tetragonal Ag6 Au1 Pt1 Sc4 (I4mm, tetragonal)
functional: r2SCAN
energy of formation: -0.51 eV/atom

Pt4TiSSe9 (P3m1)
functional: rVV10
density: 7.908 g/cm³
mean distance to the nearest neighbour: 2.557 Å
lattice constant a: 3.769 Å
lattice constant c: 26.81 Å
mean distance from the Pt site to its 6 nearest neighbours: 2.558 Å

monoclinic Mg2 O8 Si2 Sn1 (C2/m, monoclinic), on the lattice of Mg2SnGe2O8
functional: mBJ
mean electron mass: 0.48 m_e

monoclinic Ag1 Ca2 S4 Sc1 (P2/m, monoclinic), -1.2% uniaxial strain along [100]
functional: GLLB-SC
hole mass (harmonic mean over directions): 0.662 m_e

CH3Br (P21/c)
functional: HSE06+D3(BJ)
remark: doubtful
hole mass (harmonic mean over directions): 2.976 m_e

tetragonal Au1 Li1 Mn1 (I4mm, tetragonal), on the lattice of MnAuAg
functional: PBEsol
net moment: 1.37 μB/atom

monoclinic As1 In3 Sb2 (Cm, monoclinic), -0.8% uniaxial strain along [010]
functional: PBEsol
density of states within about 0.2 eV of the Fermi level: 0.404 states/eV per atom

β-FeSi2, -3% biaxial strain in the (010) plane
functional: GLLB-SC
mean electron mass: 3.18 m_e